Computed values

1. SbAlCl6 in No. 12: r²SCAN+rVV10 (remark: doubtful: it includes the strain energy of another functional's geometry) formation energy -1.41 eV per atom
2. Al3In4N2As5 in No. 160: DFT-PBEsol formation energy -0.13 eV per atom